{"formula": "gaseous Co(acac)(C2H4)⁻", "case": "doublet, anion of: (acetylacetonato)(ethylene)cobalt", "xc": "PBE0-D3(BJ)//ωB97X-D3(BJ)", "change in electronic energy from doublet to quartet [eV]": 0.12}
{"formula": "gaseous CoCp(CO)(py)⁺", "case": "doublet, cation of: carbonyl(cyclopentadienyl)(pyridine)cobalt", "xc": "ωB97M-V//ωB97X-D3(BJ)", "change in electronic energy from doublet to quartet [eV]": 0.48}
{"formula": "gaseous TaCl2(OH)⁻", "case": "doublet, rearranged, anion of: dichloro(hydroxo)tantalum", "xc": "r²SCAN-D4//ωB97X-D3(BJ)", "change in electronic energy from doublet to quartet [eV]": 0.13}
{"formula": "gaseous Fe(CO)3(PF3)⁺", "case": "doublet, cation of: tricarbonyl(trifluorophosphine)iron", "xc": "B2GP-PLYP-D3(BJ)//ωB97X-D3(BJ)", "remark": "a ground state's spin is unsure", "change in electronic energy from doublet to quartet [eV]": 0.33}